tetragonal Ba₂Y₂Si₂O (No. 139)
functional: HSE
calculated bandgap: 0.0 eV

orthorhombic Mo₂WPt₆Cu₃ (No. 65), +2% biaxial strain in the (001) plane, other dimensions held
functional: GGA-PBEsol
calculated bandgap: 0.0 eV

rhombohedral TiSHBr (No. 160)
functional: HSE06+D3
calculated bandgap: 1.9 eV

monoclinic Mg₂CdHg₃O₆ (No. 12)
functional: r²SCAN
calculated bandgap: 1.8 eV

monoclinic C₂H₁₆B₉N (No. 4)
functional: DD-PBE0
calculated bandgap: 5.7 eV

trigonal ZrTi₂Pt₃Si₃ (No. 156), +2% biaxial strain in the (0001) plane, other dimensions held
functional: HSE
calculated bandgap: 1.6 eV

rhombohedral Mn₃Pt₂Fe₃ (No. 166), at 4.5 GPa
functional: HISS
remark: not the ground state
calculated bandgap: 0.0 eV

V4Mo3Fe (P4/mmm)
functional: r²SCAN
remark: doubtful
calculated bandgap: 0.0 eV

orthorhombic Ti₂NbCu₃ (No. 38)
functional: GGA-PBEsol
calculated bandgap: 0.0 eV

monoclinic Pd₅Al₂ (No. 15)
functional: WC
calculated bandgap: 0.0 eV

trigonal Ti₃SeTe₅ (No. 156), +1.5% shear strain between [1-100] and [11-20]
functional: HSE06+D3(BJ)
calculated bandgap: 0.0 eV

tetragonal Ta₇CrAu₄ (No. 107)
functional: r²SCAN
calculated bandgap: 0.0 eV

NiAs-type barium monoxide, -2.4% biaxial strain in the (11-20) plane
functional: HSE
calculated bandgap: 3.8 eV
observed: unstrained BaO (rocksalt, Fm-3m): band gap = 4.0 eV

monoclinic In₃Al₃As₄P₂ (No. 8), at 1.5 GPa
functional: evGW@r2SCAN
calculated bandgap: 2.0 eV

monoclinic ZnPb₂SnS₄ (No. 12)
functional: GGA-PBEsol
calculated bandgap: 0.1 eV

monoclinic AuAs₃O₈ (No. 12)
functional: HSE03
calculated bandgap: 1.6 eV

cubic Ba₂AlBiO₆ (No. 225)
functional: r²SCAN
calculated bandgap: 0.2 eV

tetragonal SrMg₂Ag₄ (No. 139)
functional: GGA-PBEsol
calculated bandgap: 0.0 eV

monoclinic AgYS₂O₈ (No. 12), on the lattice of AgInS2O8
functional: HSE
calculated bandgap: 5.6 eV

monoclinic Sn₂CdO₂I₂ (No. 12), on the lattice of Pb2CdO2I2
functional: DSH
calculated bandgap: 2.7 eV

orthorhombic LaRuIrAsP (No. 44)
functional: r²SCAN
calculated bandgap: 0.0 eV

monoclinic Ca₅MgTe₅S (No. 8), -0.75% biaxial strain in the (100) plane
functional: evGW0@r2SCAN
calculated bandgap: 3.1 eV

cubic scandium trifluoride, -3% uniaxial strain along [110], other dimensions held
functional: GW (G₀W₀@LDA)
calculated bandgap: 11.3 eV

monoclinic C₃H₅AuClN (No. 11), at 2 GPa
functional: revPBE0
calculated bandgap: 5.1 eV